First-principles data

rev-vdW-DF2 run on Rh(C2H4)2Cp adsorbed on Rh(111) precovered with 1.3 (Cp) per nm², 1.57 nm² cell finished: d_min(C–Rh), adsorbate C to surface Rh = 2.23 Å, longest Rh–C bond in the adsorbed species = 2.40 Å, largest C-C bond length inside the adsorbate = 1.48 Å